organosilicate glass (SiCOH) with two methyl groups to three Si (modelled as Si27C18O45H54), reaction Si-CH3 + H2 → Si-H + CH4 of one molecule with one Si-CH3 bond, at one 1.84 Å bond picked as typical, with the attacked Si bonded to 3 O and 1 C, and the leaving C to 3 H and 1 Si at angles of 110°, 110° and 111° to the bond, in the product by r²SCAN+rVV10 (remark: the glass is a bond-switching model) => Bader charge on the attacked Si atom 3.12 e, atoms-in-molecules (AIM) net charge of the molecule's attacking hydrogen -0.67 e
amorphous hydrogenated silicon carbonitride (a-SiCN:H) containing 39 at.% hydrogen (Si36N22C28H54 model), reaction Si-N + NH3 → Si-NH2 + H-N of one molecule with one Si-N bond, at one 1.77 Å bond picked for a low transition state, with the attacked Si bonded to 2 N and 2 C, and the leaving N to 1 H and 2 Si at angles of 116° and 118° to the bond, with the molecule beside it, before it reacts by r²SCAN+rVV10 (remark: the glass is a bond-switching model) => Bader charge on the attacked Si atom 2.87 e, net atomic charge of the leaving N from Bader analysis -1.99 e, atoms-in-molecules (AIM) net charge of the molecule's nitrogen -1.19 e, Bader charge of the transferred hydrogen 0.40 e